First-principles data

Cr2PdNi3P3 (space group Amm2)
functional: SevenNet-l3i5 (machine-learned potential)
transverse speed of sound in a polycrystal: 2.611 km/s
elastic Debye temperature: 386.2 K

CsRbAg<sub>2</sub>BrCl<sub>3</sub> (space group Cm, no. 8)
functional: DFT (PBEsol)
transverse speed of sound in a polycrystal: 1.198 km/s
elastic Debye temperature: 127.7 K